Calculated properties

Crystal & Symmetry & System & Theory & Remark & Result \\
\hline
F & Fmmm & at 6 GPa & TASK & doubtful & hole mass (harmonic mean over directions) 2.800 m_e \\
GeO$_{8}$Ti$_{2}$Zr & Cm & at 2.5 GPa & r2SCAN meta-GGA & doubtful & hole mass (harmonic mean over directions) 4.855 m_e \\
BiBrClO$_{4}$SbSr$_{2}$ & Pm & at 2 GPa & DFT (PBEsol) & - & hole mass (harmonic mean over directions) 1.321 m_e \\
ordered MgCu$_{2}$Si$_{0.5}$Ge$_{0.5}$S$_{3}$Se & Cm & at 20 GPa & LAK & - & hole mass (harmonic mean over directions) 0.635 m_e \\
AsGaO$_{3}$ & P4mm & - & MS2 & - & hole mass (harmonic mean over directions) 0.978 m_e \\
As$_{2}$Ba$_{3}$OZn & P4/mmm & at 2 GPa & r2SCAN meta-GGA & - & hole mass (harmonic mean over directions) 0.314 m_e; median energy of the optical transitions 4.313 eV \\
ordered MgSi$_{0.25}$Ge$_{0.75}$P$_{0.5}$As$_{1.5}$ & P1 & +1.5% uniaxial strain along [001] & DFT (PBEsol) & - & hole mass (harmonic mean over directions) 0.196 m_e; energy relative to the unstrained cell 0.999 meV/atom; uniaxial stress, positive in tension 0.909 GPa \\
CsAs4N3O6 & P6/mmm & - & DFT (PBEsol) & - & hole mass (harmonic mean over directions) 2.347 m_e \\
BiCsO$_{5}$Sr$_{2}$ & Immm & on the lattice of RbSr2BiO5 & HSE06 hybrid DFT & doubtful & hole mass (harmonic mean over directions) 1.831 m_e \\
CuF$_{4}$Pb & C2/m & - & optPBE-vdW & doubtful & hole mass (harmonic mean over directions) 2.182 m_e \\
BaCaHN & P6$_{3}$mc & +2.4% uniaxial strain along [0001], other dimensions held & TASK & doubtful & hole mass (harmonic mean over directions) 2.069 m_e \\
HgPbSe$_{6}$Te$_{4}$Zn$_{8}$ & C2 & - & SOGGA & doubtful & hole mass (harmonic mean over directions) 1.394 m_e \\
BiCs$_{3}$CuRb$_{2}$Sb & R3m & at 2 GPa & r2SCAN meta-GGA & - & hole mass (harmonic mean over directions) 1.058 m_e \\
CdHgTe$_{6}$Zn$_{4}$ & P3m1 & - & HLE16 & - & hole mass (harmonic mean over directions) 0.389 m_e \\
Sb4S3Se3 & - & sheet, +4% biaxial strain in its plane & DFT (PBEsol) & - & hole mass (harmonic mean over directions) 0.402 m_e; energy relative to the unstrained cell 12.61 meV/atom; mean in-plane stress, positive in tension 1.315 N/m \\
MgO$_{4}$Sc$_{2}$ & Cmce & - & HSE06 hybrid DFT & doubtful & hole mass (harmonic mean over directions) 2.014 m_e \\